Q: What does optB88-vdW//rev-vdW-DF2 give for the reaction ZrCpCl3* → Zr(cyclo[CCHCHCHCH])Cl3* + H* on Al-terminated D023-ZrAl3(110) (remark: this method puts whole depositions too far uphill)?
A: The ΔE_r (each adsorbed species calculated separately) is -0.23 eV.

Q: What does optB88-vdW//rev-vdW-DF2 give for the reaction Al(iPr-amd)* → Al* + iPr-amd* on Al-terminated Ni2Al3(10-11) (iPr-amd: N,N'-diisopropylacetamidinate) (remark: this method puts whole depositions too far uphill)?
A: The ΔE_r (each adsorbed species calculated separately) is -0.61 eV.

Task: estimate the optB88-vdW//rev-vdW-DF2 result for the surface dissociation step SiCl3I* + * → SiCl3* + I* on Si/Ti-terminated Ti5Si3(0001) (remark: not checked against measurements; the program warned about an electronic state).
Answer: ΔE_r (each adsorbed species calculated separately) -2.41 eV

Task: estimate the RPBE//rev-vdW-DF2 result for the AlHCl* → AlH* + Cl* step on the (001) face of Al/Cu-terminated η2-CuAl, indexed with b < c < a (remark: this method puts whole depositions too far uphill).
Answer: ΔE_r (each adsorbed species calculated separately) 0.02 eV

Q: What does rev-vdW-DF2//r2SCAN+rVV10 give for the etch step *Ti + *Br → TiBr(g) (the Ti is an adatom, and takes Br from the terrace) on Br-covered Ti(0001) (0.8 Br atoms per nm² on the terrace) (A = 1.19 nm² per surface cell) (remark: not checked against measurements; its electronic state is in doubt; r2SCAN+rVV10's magnetism here may be an artefact)?
A: The surface reaction energy before product desorption is 0.01 eV.

Q: What does r2SCAN+rVV10 give for the etch step *OH + *OH → *O + H2O(g) (H2O forming from OH and a neighbouring OH; once the site has reacted with 2 HF) on bare α-Al2O3(1-102) (1.22 nm² cell) (remark: not checked against measurements; the initial surface may have a lower form; the product is barely a minimum)?
A: The ΔE to the adsorbed products, before desorption is 1.64 eV.

Q: What does rev-vdW-DF2 on r2SCAN+rVV10 geometries give for the reaction Si-O + HBr → Si-Br + H-O of one molecule with one Si-O bond in Hf2Si2O5N2 with an amorphous structure (one site picked for a low-lying TS, d(Si–O) = 1.61 Å, ∠Si–O–Si = 176°, attacked Si bound to 3 O + 1 N, leaving O to 2 Si) (remark: the same calculation in r2SCAN+rVV10 missed its lab check on reaction energies; a learned potential made the glass; other bonds change too; the search is unsure in glasses with a metal; the attacked bond doesn't fully break)?
A: The energy of the product minus that of the free molecule plus the empty glass is 1.01 eV.

Task: estimate the r2SCAN+rVV10//rev-vdW-DF2 result for AlH3I(ads) → AlH2I(ads) + H(ads) on Al/Cu-terminated θ-CuAl2(101) (remark: this method puts whole depositions too far uphill).
Answer: ΔE_r (each adsorbed species calculated separately) -0.34 eV